* zinc blende SiC, vanadium incorporated on the carbon sublattice, charge +1, 2 unpaired electrons, V relaxed off the site, like an interstitial beside a vacancy: DFT-PBEsol (remark: sensitive to a small gap between the defect's levels) V–C stretching force constant for the nearest C among the neighbors of V and of its initial site 8.1 eV/Å², k_stretch(V–C) for the 2nd–3rd nearest C neighbouring V or its starting site 7.2 eV/Å², V–Si bond-stretching force constant k (3 closest Si among the neighbours of V and of its original site) 12.7 eV/Å², radial force constant for the 4th to 5th shortest V–Si contacts (counting Si atoms neighbouring V or its unrelaxed site) 5.5 eV/Å², V–Si stretching force constant for the 6th nearest Si among the neighbors of V and of its initial site -2.3 eV/Å²